Simulation summary

[r2SCAN + spin-orbit coupling] BaCaMgTe3 in Cmcm, holes: highest power factor over relaxation time (300 K) = 5.5 ×10¹⁰ W/(m K² s), highest power factor over relaxation time (600 K) = 16 ×10¹⁰ W/(m K² s), highest power factor over relaxation time (900 K) = 25 ×10¹⁰ W/(m K² s)
[r2SCAN+rVV10] SrP2S6 in C2/c (remark: without LO-TO splitting): highest zone-center phonon = 650 cm⁻¹